DFT results

* monoclinic Ni$_{3}$Al$_{4}$(001) slab (C2/m), 4.6-Å-thick slab: WC DOS near E$_{F}$ (about ±0.2 eV) 0.644 states/eV per atom
* tetragonal ordered MgScIn$_{0.5}$Ga$_{0.5}$C$_{2}$ (I$\bar{4}$2m): PBE (remark: doubtful: it includes the strain energy of another functional's geometry) formation energy referenced to the P$\bar{4}$m2 phases of MgScInC$_{2}$ and MgScGaC$_{2}$ 5.181 meV per atom
* trigonal HfTe$_{2}$ (hafnium ditelluride) (P$\bar{3}$m1), atomically thin sheet, layer count 4: LDA work function φ 5.01 eV
* rhombohedral ordered Cd$_{0.75}$Zn$_{0.25}$S$_{0.5}$Se$_{0.5}$ (R3m), neutral Zn-on-Cd antisite (site 1 of 3), pure-element reservoirs, 32-atom supercell: SevenNet-0 (machine-learned potential) defect formation energy -0.13 eV